Formula & Space group & System & Functional & Remark & Result \\
\hline
ScIrGa & P-6m2 & - & GGA-PBEsol & without LO-TO splitting & highest optical phonon frequency at Γ 252 cm⁻¹ \\
PdRb$_2$F$_5$ & P4/mmm, no. 123 & biaxially strained by +1.2% in the (100) plane & rev-vdW-DF2 & - & average volume per atom 20.0 Å³ per atom \\
ScAsO$_4$ & P2$_1$/c, no. 14 & - & PET-OMAD-S (machine-learned potential) & without LO-TO splitting & highest optical phonon frequency at Γ 754 cm⁻¹ \\
Al$_2$YN$_3$ & Cmc2$_1$, no. 36 & same cell size and shape as InAl$_2$N$_3$ & GLLB-SC & - & calculated electronic band gap 4.88 eV \\